DFT results

[DFT-r2SCAN] CdLa3O (cadmium lanthanum oxide) (Pm-3m): unit cell dimension a = 5.084 Å, theoretical density = 6.890 g/cc, ⟨dNN⟩ = 2.752 Å, distance from lanthanum to the closest atom in its first coordination shell = 2.542 Å, longest La–X distance (X = first-shell neighbor) = 2.542 Å
[r2SCAN+D3(BJ)] 1T-SnSe2, +3% uniaxial strain along [11-20]: ΔE vs. the undeformed cell = 6.739 meV per atom, uniaxial tensile stress (negative in compression) = 2.647 GPa
[vdW-DF3-opt1] Y-Zn compound Y5Zn (P4/mmm): V/N = 27.8 Å^3/atom
[DFT-HSE06] Eu-Ni-Zn-Al compound EuNiZnAl2 (I4mm) (remark: without LO-TO splitting): highest-frequency Γ mode without LO–TO splitting = 295 cm^-1
[DFT-r2SCAN] Ag-Pd-Ni compound Ag3PdNi (P2/m), at 16 GPa (remark: doubtful): V/N = 14.0 Å^3/atom
[mBEEF] Sn2Bi2STe4 (R3m): hole effective mass (harmonic mean over directions) = 0.274 m_e
[PET-OMAD-S+D3(BJ) (machine-learned potential)] HgGaAlTe2Se2 (C2): V/N = 27.0 Å^3/atom
[DFT-r2SCAN] VAl (Cmcm): V/N = 14.2 Å^3/atom
[HSE06+D3(BJ)] SbScSe2Te (Cm): E_form = -1.03 eV atom⁻¹
[OFR2] Ti-W-Co-Cu compound TiWCoCu (Pmmm): density of electronic states g(E) within roughly 0.2 eV on either side of the Fermi level = 0.875 states/eV per atom, average Fermi velocity = 3.779 10⁵ m/s
[DFT-r2SCAN] TaZr3CN3 (Pmm2), on the lattice of HfZr3CN3: calculated energy gap = 0.00 eV
[DFT-PBEsol] karelianite (V2O3): density of electronic states g(E) within roughly 0.2 eV on either side of the Fermi level = 0.304 states/eV per atom, near-EF spin polarization = 22.90 %, largest on-site spin moment = 0.868 Bohr magnetons [experiment: ordered moment 1.2 μB (for V)]
[PET-MAD-S 1.6 (machine-learned potential)] NaGaTe2 (sodium gallium telluride) (P-4m2): V/N = 34.1 Å^3/atom
[TM] A15 Mo3Sn, +1.6% biaxial strain in the (110) plane: density of electronic states g(E) within roughly 0.2 eV on either side of the Fermi level = 0.608 states/eV per atom, ΔE vs. the undeformed cell = 9.903 meV per atom, average in-plane normal stress (+ tensile, − compressive) = 6.121 GPa
[WC] Heusler Co2MnGa (Fm-3m), +2% biaxial strain in the (111) plane: density of electronic states g(E) within roughly 0.2 eV on either side of the Fermi level = 0.626 states/eV per atom, average Fermi velocity = 1.861 10⁵ m/s, near-EF spin polarization = 66.91 %, largest on-site spin moment = 2.679 Bohr magnetons [experiment: unstrained Co2MnGa (L21, Fm-3m): ordered moment 3 μB (for Mn)]
[PET-OMAD-S (machine-learned potential)] LaTiSi (lanthanum titanium silicide) (P4/nmm): second-order elastic constant C11 = -16.47 GPa, second-order elastic constant C12 = 117.6 GPa, second-order elastic constant C13 = -1.13 GPa, second-order elastic constant C33 = 34.01 GPa, second-order elastic constant C44 = -13.13 GPa